At the r²SCAN+rVV10 level, Mn3HgTe4 (manganese mercury telluride) [R3m] (remark: not the ground state) shows a hole effective mass (harmonic mean over directions) of 0.148 m0 and a maximum local spin moment of 4.645 μ_B.

According to TASK, Au2HgGeS2Se2 [C2] (remark: doubtful) has a hole effective mass (harmonic mean over directions) of 0.998 m0.

According to rev-vdW-DF2, SrLi2S2 (strontium lithium sulfide) [P-3m1] has a hole effective mass (harmonic mean over directions) of 0.645 m0, an arithmetic mean of the Voigt and Reuss shear moduli of 32.94 GPa, an E_VRH of 79.53 GPa, a C11 of 83.87 GPa and a C12 of 20.51 GPa.

At the GGA-PBEsol level, ordered AlP0.25As0.75 [Pmm2] (remark: doubtful) shows a hole effective mass (harmonic mean over directions) of 0.280 m0.

According to r²SCAN, Zn3PbTe4 (zinc lead telluride) [P-43m] (remark: doubtful: the gap is so narrow that the bands may be inverted) has a hole effective mass (harmonic mean over directions) of 0.517 m0.

According to r²SCAN, PbB2HfO6 [R-3] has a hole effective mass (harmonic mean over directions) of 1.681 m0.

At the DFT-LDA level, Na3LiSn2O6 (sodium lithium tin oxide) [P1] shows a hole effective mass (harmonic mean over directions) of 2.292 m0.

At the GGA-PBEsol level, Cs2Rb2BeAsP [R3m] shows a hole effective mass (harmonic mean over directions) of 1.272 m0, an arithmetic mean of the Voigt and Reuss shear moduli of 6.16 GPa, an E_VRH of 16.31 GPa, a Γ-point frequency of the computational cell's topmost phonon branch of 814.1 cm^-1, an alloy formation enthalpy from the R-3m parent compounds Cs2Rb2BeP2 and Cs2Rb2BeAs2 of 0.402 meV per atom and a Poisson's ratio (Hill) of 0.323.